Calculated properties

ZB gallium monoarsenide, defect pair of a substitutional nitrogen impurity at the arsenic site and a substitutional copper impurity at the gallium site, minimum-energy configuration at every charge state | HSE06 (remark: the spin is unsure) | formation energy relative to the unstrained crystal at -1.5% hydrostatic volume strain, defect charge 0 -234 meV | formation energy relative to the unstrained crystal at +1.5% hydrostatic volume strain, defect charge 0 222 meV | ΔE$_{f}$ at -2% biaxial strain in the (001) plane, lowest-energy defect orientation, q = 0 -403 meV | formation enthalpy change of the defect in charge state 0 with uniaxial loading along [110] to -1% strain, preferred orientation -122 meV | formation enthalpy change of the defect in charge state 0 with uniaxial loading along [110] to +1% strain, preferred orientation 50 meV
reaction 7/5 WO2Cl2(g) + 4/5 SiH(CH3)3(g) → W(s) + 2/5 WOCl3(g) + 4/5 SiCl2(g) + 12/5 CO(g) + 4 H2(g) | RPBE//rev-vdW-DF2 (remark: this method missed its lab check, putting depositions too far uphill) | ZPE-uncorrected reaction energy (electronic energies only) 6.89 eV | reaction free energy ΔG(T = 200 °C, p$_{i}$ = 1 bar for each gas) 2.70 eV | reaction free energy ΔG(T = 300 °C, p$_{i}$ = 1 bar for each gas) 1.99 eV | reaction free energy ΔG(T = 400 °C, p$_{i}$ = 1 bar for each gas) 1.28 eV
the reaction AlCl2I* → AlClI* + Cl* on Al/Cu-terminated θ-CuAl2(101) | harmonic transition-state theory on r²SCAN+rVV10//rev-vdW-DF2 (remark: the same calculation in rev-vdW-DF2 missed its lab check on barriers) | lg(k$_{fwd}$/s⁻¹) at 200 °C 11.9 | lg(k$_{fwd}$/s⁻¹) at 300 °C 12.1 | lg(k$_{fwd}$/s⁻¹) at 400 °C 12.2 | lg(k$_{rev}$/s⁻¹) at 300 °C, site-normalised, unit coverages 11.4 | base-10 logarithm of the reactive sticking coefficient at 300 °C 0.0
trigonal divanadium nitride (V$_{2}$N) (P$\bar{3}$1m), cadmium interstitial migration | RPBE on r²SCAN geometries (remark: not checked against measurements) | in-plane migration barrier, (001) plane 1.81 eV | migration energy for three-dimensional diffusion 2.61 eV | solution energy at the highest saddle point, relative to bulk Cd 9.24 eV
α-cristobalite SiO2(101) with 4.9 single silanols per nm², reaction O-Hf(NEtMe)3* + AcOH → O-Hf(NEtMe)2(OAc)* + HNEtMe (co-reactant's ligand exchange; following O-H* + Hf(NEtMe)4 → O-Hf(NEtMe)3* + HNEtMe; the grafted Hf is bonded to one O and one OH of the surface), 1.63 nm² cell | HSE06-D3(BJ)//r²SCAN+rVV10 (remark: r2SCAN+rVV10 missed its lab check on barriers; a higher saddle may lie on the way; a lower path may exist; the saddle may be that of another motion) | ΔE‡ (from the adsorbed state) 0.84 eV | apparent barrier referenced to separated reactants -0.13 eV
Al atom dissolved interstitially in amorphous MgAl$_{2}$O$_{4}$, charge q = 0, average of all cells | r²SCAN+rVV10 on r²SCAN geometries (remark: not checked against measurements; a learned potential made the glass; a lower path may be missing) | overall barrier to travel 10 Å from the most stable position 2.07 eV
β-gallia (C2/m), substitutional sodium impurity at the gallium site, 6-fold O-coordinated Ga site, mean distance 2.00 Å, total magnetic moment 1 μB for q = +1 and 0 μB for q = 0 | HSE06 (remark: the host also self-traps holes; such energies were too low in their lab check) | Franck-Condon photoionization energy for hole release from charge +1 2.24 eV
t-phase ZrO$_{2}$ (space group P42/nmc) with 6.25 cation% Ba and 12.5 cation% Ta, fully relaxed Zr$_{26}$Ta$_{4}$Ba$_{2}$O$_{64}$ supercell, one special quasi-random structure | r²SCAN+rVV10 (remark: not checked against measurements; the tetragonal cell is distorted, and is tetragonal only on average) | arithmetic mean of the Voigt and Reuss bulk moduli 209 GPa | shear modulus (Voigt–Reuss–Hill average) 77 GPa
Rh atom dissolved interstitially in amorphous LaAlO$_{3}$, charge q = +1, average of all cells | DD-PBE0 on r²SCAN geometries (remark: not checked against measurements; a learned potential made the glass) | overall barrier to travel 10 Å from the most stable position 2.90 eV
Al(iPr-amd)Cl2 adsorbed on Al/Cu-terminated η2-CuAl(001) (axes b < c < a), iPr-amd: N,N'-diisopropylacetamidinate | rev-vdW-DF2 (remark: this method missed its lab check) | adsorption energy (negative values indicate binding) -1.69 eV | reaction energy of formation from solid aluminum and the gases CH$_{4}$, NH$_{3}$, HCl and H$_{2}$ 1.33 eV
clean anatase TiO$_{2}$(101), O atom (bonded to H and C; donating an H bond to O) of intact adsorbed hexafluoroacetylacetone (enol), adsorbate coverage of 0.86 per nm² | r²SCAN+rVV10 (remark: at best metastable, as a reacted form is lower) | O–H bond length 0.97 Å | O–C bond length 1.39 Å | H···acceptor distance of the hydrogen bond donated to O 2.21 Å | height h above the top non-H atom of the adsorbate-free slab 2.0 Å
an N dangling bond (backed by two Si) near the interface of Si3N4 on the polar faces of GaN, 4.6 Å into the amorphous Si3N4 from interface 2, the N face, (000-1), of GaN against Si3N4 | r²SCAN (remark: one site in one model; shallow levels aren't counted) | preferred charge state in the p-type limit (Fermi level at the GaN VBM) 0.00 e | equilibrium charge state with E$_{F}$ at the conduction band edge of GaN -1 e